Calculated properties

At the PBEsol+DMFT level, the (100) surface plane of Co₃Pd₂Pt (No. 12) (film 5.5 angstroms in thickness) shows a long-time d-shell moment in the paramagnet (maximum over sites) of 1.905 μB and a maximum instantaneous local moment of a d shell of 1.992 μB.

At the PBEsol+DMFT level, TiVMo2O6 (R3) shows a long-time d-shell moment in the paramagnet (maximum over sites) of 2.245 μB and a maximum instantaneous local moment of a d shell of 2.542 μB.

According to PBEsol+DMFT, NbC (P-6m2) has a long-time d-shell moment in the paramagnet (maximum over sites) of 0.122 μB, a maximum instantaneous local moment of a d shell of 1.660 μB and a quasiparticle mass renormalization of 1.083.

According to PBEsol+DMFT, Y2Ni4GeSb3 (C222) has a long-time d-shell moment in the paramagnet (maximum over sites) of 0.054 μB and a maximum instantaneous local moment of a d shell of 0.944 μB.

According to PBEsol+DMFT, Fe₅Si₃ (No. 193) has a long-time d-shell moment in the paramagnet (maximum over sites) of 1.066 μB and a maximum instantaneous local moment of a d shell of 1.991 μB.

At the PBEsol+DMFT level, ScMnPt2 (I4/mmm) shows a long-time d-shell moment in the paramagnet (maximum over sites) of 3.878 μB and a maximum instantaneous local moment of a d shell of 3.975 μB.

At the PBEsol+DMFT level, the (0001) surface plane of NiSbSn (No. 166) (film 14.1 angstroms in thickness) shows a long-time d-shell moment in the paramagnet (maximum over sites) of 0.078 μB, a maximum instantaneous local moment of a d shell of 0.975 μB and a quasiparticle mass renormalization of 1.172.

According to PBEsol+DMFT, the V_Zr⁰ defect in CoPt₂Zr (No. 123) (32 atoms per supercell) has a long-time d-shell moment in the paramagnet (maximum over sites) of 1.233 μB and a maximum instantaneous local moment of a d shell of 1.726 μB.

At the PBEsol+DMFT level, FeNi₄Zn₃ (No. 123) shows a long-time d-shell moment in the paramagnet (maximum over sites) of 2.415 μB and a maximum instantaneous local moment of a d shell of 2.679 μB.

At the PBEsol+DMFT level, the Pt_Fe defect in Co₂FeSi (No. 225) (25% Pt doping) shows a long-time d-shell moment in the paramagnet (maximum over sites) of 2.531 μB and a maximum instantaneous local moment of a d shell of 2.736 μB.

According to PBEsol+DMFT, the (010) surface of La5CoAu2 (Pbam) (6.2 Å film) has a long-time d-shell moment in the paramagnet (maximum over sites) of 0.090 μB, a maximum instantaneous local moment of a d shell of 1.420 μB and a quasiparticle mass renormalization of 1.021.

According to PBEsol+DMFT, the V_Hf⁰ defect (next to 4 Fe and 4 Mn) in Fe₃Hf₄Mn (No. 123) (32 atoms per supercell) has a long-time d-shell moment in the paramagnet (maximum over sites) of 1.507 μB and a maximum instantaneous local moment of a d shell of 2.355 μB.

According to PBEsol+DMFT, the V_Ba⁰ defect in As₂BaCrNi (No. 119) (25 atoms per supercell) has a long-time d-shell moment in the paramagnet (maximum over sites) of 1.676 μB and a maximum instantaneous local moment of a d shell of 2.599 μB.

At the PBEsol+DMFT level, the V_Fe⁰ defect (next to 4 B, 10 Fe and 1 Mn) in B₄CoFe₆Mn (No. 35) (36 atoms per supercell) shows a long-time d-shell moment in the paramagnet (maximum over sites) of 2.712 μB and a maximum instantaneous local moment of a d shell of 3.090 μB.

According to PBEsol+DMFT, the (100) surface plane of B₂Fe₄Nb (No. 65) (film 8.4 angstroms in thickness) has a long-time d-shell moment in the paramagnet (maximum over sites) of 1.965 μB and a maximum instantaneous local moment of a d shell of 2.430 μB.

According to PBEsol+DMFT, the (110) surface plane of Fe₄Ir (No. 87) (film 4.6 angstroms in thickness) has a long-time d-shell moment in the paramagnet (maximum over sites) of 2.704 μB and a maximum instantaneous local moment of a d shell of 2.874 μB.

At the PBEsol+DMFT level, BiO₆Ru₂Sc (No. 146) shows a long-time d-shell moment in the paramagnet (maximum over sites) of 0.619 μB and a maximum instantaneous local moment of a d shell of 1.404 μB.

According to PBEsol+DMFT, the (001) surface plane of Mn₃P (No. 63) (film 5.2 angstroms in thickness) (remark: not the ground state) has a long-time d-shell moment in the paramagnet (maximum over sites) of 3.838 μB and a maximum instantaneous local moment of a d shell of 3.927 μB.

At the PBEsol+DMFT level, the C_O defect in niobium monoxide (NbO) (No. 221) (site fraction 1/12) shows a long-time d-shell moment in the paramagnet (maximum over sites) of 0.089 μB and a maximum instantaneous local moment of a d shell of 1.614 μB.

According to PBEsol+DMFT, Sc2PdZn5 (P21/m) has a long-time d-shell moment in the paramagnet (maximum over sites) of 0.000 μB and a maximum instantaneous local moment of a d shell of 0.686 μB.

At the PBEsol+DMFT level, Ca₂Ir₄NiP₃ (No. 115) shows a long-time d-shell moment in the paramagnet (maximum over sites) of 0.179 μB and a maximum instantaneous local moment of a d shell of 1.033 μB.

At the PBEsol+DMFT level, AuCo₂Zr₃ (No. 123) shows a long-time d-shell moment in the paramagnet (maximum over sites) of 0.559 μB, a maximum instantaneous local moment of a d shell of 1.518 μB and a quasiparticle mass renormalization of 1.522.

At the PBEsol+DMFT level, PdV₂ (No. 129) shows a long-time d-shell moment in the paramagnet (maximum over sites) of 0.296 μB and a maximum instantaneous local moment of a d shell of 1.956 μB.

According to PBEsol+DMFT, the Mn_Ag defect in silver indium diselenide (AgInSe₂) (No. 166) (25% Mn doping) has a long-time d-shell moment in the paramagnet (maximum over sites) of 4.788 μB and a maximum instantaneous local moment of a d shell of 4.812 μB.

At the PBEsol+DMFT level, BrNb₄₈Te₁₅ (No. 200) shows a long-time d-shell moment in the paramagnet (maximum over sites) of 0.072 μB and a maximum instantaneous local moment of a d shell of 1.740 μB.

At the PBEsol+DMFT level, Fe3S4 (P63/m) shows a long-time d-shell moment in the paramagnet (maximum over sites) of 2.116 μB and a maximum instantaneous local moment of a d shell of 2.567 μB.

According to PBEsol+DMFT, the Ca_Sc defect in Ag₂CoF₇Sc (No. 74) (site fraction 1/4) (remark: not the ground state) has a long-time d-shell moment in the paramagnet (maximum over sites) of 2.905 μB and a maximum instantaneous local moment of a d shell of 2.921 μB.

According to PBEsol+DMFT, the W_V defect (site 1 of 2) in O₆TaTiV₂ (No. 146) (site fraction 1/8) has a long-time d-shell moment in the paramagnet (maximum over sites) of 2.722 μB and a maximum instantaneous local moment of a d shell of 2.869 μB.

At the PBEsol+DMFT level, GeHfRu₂ (No. 225) shows a long-time d-shell moment in the paramagnet (maximum over sites) of 0.026 μB and a maximum instantaneous local moment of a d shell of 1.434 μB.

According to PBEsol+DMFT, Ag₃CoCu₂ (No. 156) has a long-time d-shell moment in the paramagnet (maximum over sites) of 1.570 μB, a maximum instantaneous local moment of a d shell of 1.847 μB and a quasiparticle mass renormalization of 5.220.

According to PBEsol+DMFT, HfS₂Se₂V (No. 8) has a long-time d-shell moment in the paramagnet (maximum over sites) of 1.042 μB and a maximum instantaneous local moment of a d shell of 1.984 μB.

At the PBEsol+DMFT level, the V_In⁰ defect (site 2 of 2) in In₂NiTe₄ (No. 82) (35 atoms per supercell) shows a long-time d-shell moment in the paramagnet (maximum over sites) of 0.560 μB and a maximum instantaneous local moment of a d shell of 1.043 μB.